Computed values

NaAuF2 (#166)
functional: r2SCAN
static permittivity behind the polarons: 5.2

T2-MgAl2C2 (P-3m1)
functional: r2SCAN
static permittivity behind the polarons: 20.1